DFT results

According to GW (G0W0 from LDA), MoSTe (P-3m1) ((0001) in-plane biaxial strain of -1.5%) has a theoretical band gap of 0.63 eV.

At the PBE+rVV10L level, Ti2GaTlS6 (Pmm2) ((001) in-plane biaxial strain of -0.8%) shows a theoretical band gap of 0.31 eV.

According to SCAN, FeAgLiTe2 (C2/m) (under 6 GPa) (remark: not the ground state) has a theoretical band gap of 0.00 eV.

At the PBE0 level, InAlPSb (R3m) (-1% uniaxial strain along [11-20]) shows a theoretical band gap of 1.21 eV.

At the r2SCAN meta-GGA level, Sn2InAu2Ag3 (Pm) (uniaxial [001] strain of -1.6%) shows a theoretical band gap of 0.00 eV.

At the GW (G0W0 from PBEsol) level, NbTaLi2S6 (R3) ((0001) in-plane biaxial strain of +2%) shows a theoretical band gap of 1.53 eV.

At the HSE06@PBE level, 2H-SnS2 (P-3m1) ((0001) in-plane biaxial strain of +2.4%) shows a theoretical band gap of 1.76 eV. In experiments on unstrained SnS2 (CdI2 type, P-3m1), the band gap is 2.22 eV (single crystal, 300 K, indirect, allowed transitions, optical absorption).

According to DFT (PBE), Ge3Si3N8 (C2) ((010) in-plane biaxial strain of +2%) has a theoretical band gap of 2.51 eV.